Simulation summary

Calculations on RhPtNiGa (F$\bar{4}$3m, No. 216) (+0.75% biaxial strain in the (110) plane) with LDA yield a μ$_{orb}$ of the most magnetic element of 0.039 μB, a strain energy per atom of 1.657 meV atom⁻¹ and a mean in-plane stress σ$_∥$ (positive = tensile) of 2.699 GPa.